MACE-MPA-0 (machine-learned potential) run on V3Cr4W (Im-3m) finished: mixing energy relative to V3W5 and V3Cr5 in the Im-3m structure = -28.66 meV per atom, Voigt-Reuss-Hill Poisson ratio ν_VRH = 0.331, longitudinal sound speed in the polycrystalline material = 7.029 km/s, aggregate shear-wave velocity VS = 3.532 km/s, Debye characteristic temperature from elastic data = 502.4 K